First-principles data

Compound & Case & Method & Remark & ΔE$_{seg}$ from a substitutional site in bulk RuAl (negative = attractive) [eV] \\
\hline
Σ5 (310)[001] symmetric tilt coincidence-site-lattice boundary in CsCl-type RuAl with W occupying the Ru site & replacing Ru at the most open boundary site, coverage of one solute atom per 0.84 nm² & DFT (r2SCAN) & not checked against measurements & -1.18 \\